Compound, Space group, Case, Method, Result
PtNiCuAl3, P3m1, -, TPSS, DOS within ~0.2 eV of EF 0.249 states/eV per atom
NbSSe, -, "2D form, biaxial strain ε∥ = +1.5%", r2SCAN, DOS within ~0.2 eV of EF 0.918 states/eV per atom
RuCoSi₄, R-3m, at 12 GPa, PBE, DOS within ~0.2 eV of EF 0.317 states/eV per atom
HfMoN, P3m1, same cell size and shape as HfMoC, PBE, DOS within ~0.2 eV of EF 0.347 states/eV per atom; avg. Fermi velocity vF 5.549 10⁵ m/s